La<sub>2</sub>GaSbTe<sub>6</sub> (Cm) by LDA (remark: doubtful: the gap is so narrow that the bands may be inverted) -> electron effective mass 0.48 m_e
LuSc3O6 (R3) by r2SCAN -> electron effective mass 1.99 m_e
CdHfN<sub>2</sub> (R-3m) by r2SCAN -> electron effective mass 0.42 m_e
BaIn<sub>2</sub>O<sub>4</sub> (I4<sub>1</sub>/amd) by r2SCAN -> electron effective mass 0.31 m_e
AuBO<sub>2</sub> (Fmmm) by N12 (remark: doubtful) -> electron effective mass 0.80 m_e
CaHg3F8 (Pm-3m) by LDA -> electron effective mass 0.37 m_e
RbOsF<sub>6</sub> (R-3m) by PBEsol -> electron effective mass 5.26 m_e
ScIn<sub>3</sub>O<sub>6</sub> (Pmn2<sub>1</sub>) by HSE06 -> electron effective mass 0.25 m_e
ScSbF<sub>6</sub> (C2/m) by r2SCAN -> electron effective mass 1.02 m_e
ZnCd2HgSe4 (Cm) by r2SCAN+SOC -> electron effective mass 0.07 m_e
Li<sub>2</sub>MgZrSe<sub>4</sub> (P2/m) by r2SCAN -> electron effective mass 0.44 m_e
Mg<sub>2</sub>CdZnSe<sub>4</sub> (Amm2) by PBEsol -> electron effective mass 0.13 m_e
MgBe<sub>3</sub>Se<sub>4</sub> (P-43m) by PBEsol -> electron effective mass 0.41 m_e
ZnTa<sub>2</sub>O<sub>6</sub> (C2/m) by r2SCAN -> electron effective mass 0.93 m_e
Cs2NaLiZn2O4 (Cm) by PBEsol -> electron effective mass 0.30 m_e
BeZn3SeTeS2 (Pmm2) by HSE06 -> electron effective mass 0.24 m_e